crystal & symmetry & system & method & result & expt. \\
\hline
Ba4As2O & I4mm & (100) surface, 10.1 Å film & HSE06 hybrid DFT & IP 2.25 eV & - \\
α-Ga$_{2}$O$_{3}$ & - & - & PBE0 & calculated largest E$_{g}$ near the Fermi energy 5.372 eV; calculated occupied-unoccupied gap 5.372 eV & band gap = 5.1 eV (α, corundum) \\
SrCaGe & F$\bar{4}$3m, no. 216 & - & DFT (PBEsol) & E$_{form}$ -0.55 eV/atom & - \\
AgIn2PSe2 & I-4m2 & (100) surface, 4.2 Å film & DFT (PBEsol) & E$_{vac}$ − E$_{CBM}$ 4.25 eV & - \\
Ga$_{2}$AsBi (110) & I$\bar{4}$2d, no. 122 & 14.9 Å film & DFT (PBEsol) & IP 4.40 eV & - \\
Na$_{5}$NpO$_{6}$ & C2/m, no. 12 & N-on-O substitution (NO) (site 1 of 2), 1 in 18 & r2SCAN meta-GGA & net μ$_{spin}$ per cell 1 μ_B; largest atomic spin magnetic moment 0.676 μ_B & - \\
InGa$_{4}$AlSb$_{6}$ (010) & Cm, no. 8 & 13.1 Å film & HSE06 hybrid DFT & γ$_{surf}$ 0.43 J m-2 & - \\
TaMoCo$_{3}$Al$_{7}$ & P1, no. 1 & Si-on-Al substitution (SiAl) (next to 10 Al, 1 Mo and 1 Ta), 1 in 21 & r2SCAN meta-GGA & density of states within about 0.4 eV of the Fermi energy 0.664 states/eV per atom & - \\